Calculated properties

Task: estimate the r2SCAN result for rhombohedral CuPF6 (R-3).
Answer: crystal density 3.70 g/cm³, signed distance to the hull of all other phases (positive above) 81 meV/atom and E_coh 3.93 eV per atom

Task: estimate the r2SCAN+rVV10 result for Zn6As3Br2Cl (I212121).
Answer: net magnetization 0.00 Bohr magnetons per atom